First-principles data

r²SCAN gives shortite Na2Ca2(CO3)3 (at 300 kelvin) a lattice thermal conductivity within one 100 nm grain (a) of 1.9 W/(m K).

r²SCAN gives MgCN2 in I-42d (at 300 K) a lattice thermal conductivity within one 100 nm grain (a) of 3.4 W/(m K), a lattice thermal conductivity within one 100 nm grain (b) of 3.4 W/(m K) and a lattice thermal conductivity within one 100 nm grain (c) of 6.7 W/(m K).

r2SCAN+U gives MgFeP4O12 in C2/c (at 600 K) a lattice thermal conductivity within one 100 nm grain (a) of 1.4 W/(m K) and a lattice thermal conductivity within one 100 nm grain (b) of 1.7 W/(m K).

r²SCAN predicts that C2 I1 La1 O6 in C2/c, monoclinic (at 300 kelvin) has a lattice thermal conductivity within one 100 nm grain (a) of 2.6 W/(m K), a lattice thermal conductivity within one 100 nm grain (b) of 2.1 W/(m K) and a lattice thermal conductivity within one 100 nm grain (c) of 3.3 W/(m K).

r2SCAN+U predicts that KNiGa2(PO4)3·2H2O in C2/c, monoclinic (at 300 kelvin) has a lattice thermal conductivity within one 100 nm grain (a) of 1.3 W/(m K) and a lattice thermal conductivity within one 100 nm grain (b) of 1.0 W/(m K).

r²SCAN gives Ca10 O24 P6 Se1 in P-3, trigonal (at 300 kelvin) a lattice thermal conductivity within one 100 nm grain (c) of 1.6 W/(m K).

r²SCAN predicts that MgSeO3·2H2O in P21/c (at 300 K) has a lattice thermal conductivity within one 100 nm grain (a) of 2.9 W/(m K).

r2SCAN+rVV10 predicts that H4 Mg3 O9 Si2 in P31m, trigonal (at 300 kelvin) has a lattice thermal conductivity within one 100 nm grain (a) of 16 W/(m K), a lattice thermal conductivity within one 100 nm grain (b) of 16 W/(m K) and a lattice thermal conductivity within one 100 nm grain (c) of 2.0 W/(m K).

r²SCAN predicts that B6 Na2 O11 Zn1 in C2/c, monoclinic (at 300 kelvin) has a lattice thermal conductivity within one 100 nm grain (a) of 0.99 W/(m K).

r2SCAN+rVV10 predicts that Cl1 Cu1 H3 O3 Zn1 in P21/m, monoclinic (at 300 kelvin) has a lattice thermal conductivity within one 100 nm grain (a) of 3.4 W/(m K), a lattice thermal conductivity within one 100 nm grain (b) of 4.2 W/(m K) and a lattice thermal conductivity within one 100 nm grain (c) of 1.2 W/(m K).

r²SCAN predicts that O4 P1 Tl3 in P63, hexagonal (at 300 kelvin) has a lattice thermal conductivity within one 100 nm grain (c) of 1.0 W/(m K).

r²SCAN predicts that SrB5O7F3 in Cmc21 (at 600 K) has a lattice thermal conductivity within one 100 nm grain (a) of 2.0 W/(m K), a lattice thermal conductivity within one 100 nm grain (b) of 0.89 W/(m K) and a lattice thermal conductivity within one 100 nm grain (c) of 2.0 W/(m K).

r2SCAN+U predicts that Cr1 K1 O8 S2 in P-3, trigonal (at 300 kelvin) has a lattice thermal conductivity within one 100 nm grain (a) of 2.8 W/(m K) and a lattice thermal conductivity within one 100 nm grain (b) of 2.8 W/(m K).

r²SCAN predicts that RbC4O2N2H3S in C2/m, monoclinic (at 300 kelvin) has a lattice thermal conductivity within one 100 nm grain (b) of 1.6 W/(m K) and a lattice thermal conductivity within one 100 nm grain (c) of 0.68 W/(m K).

r²SCAN gives o-P2O5 (at 300 kelvin) a lattice thermal conductivity within one 100 nm grain (a) of 5.7 W/(m K), a lattice thermal conductivity within one 100 nm grain (b) of 3.7 W/(m K) and a lattice thermal conductivity within one 100 nm grain (c) of 2.6 W/(m K).

r²SCAN gives O24 P6 Ti3 W1 in R3, rhombohedral (at 300 kelvin) a lattice thermal conductivity within one 100 nm grain (a) of 1.6 W/(m K) and a lattice thermal conductivity within one 100 nm grain (b) of 1.6 W/(m K).